gas-phase protonolysis TS for SnClF3 + HF → SnF4 + HCl, reaction path with spin multiplicity 1 / ωB97X-D3(BJ) / length of the forming H–Cl bond 1.48 Å / H–Cl Mayer bond order (forming bond) 0.58
reactant complex (RC) for RhCl3 + HN(CH3)2 → Rh(N(CH3)2)Cl2 + HCl (protolysis, gas phase), spin multiplicity 1 / ωB97X-D3(BJ) / separation of the hydrogen and chlorine atoms between which the reaction forms a bond 2.52 Å / MBO of the H–Cl bond that forms in the reaction 0.04
gas-phase protonolysis TS for Mo(OH)2Cl2 + H2O → Mo(OH)3Cl + HCl, on the triplet potential energy surface / ωB97X-D3(BJ) / length of the forming H–Cl bond 1.46 Å / H–Cl Mayer bond order (forming bond) 0.63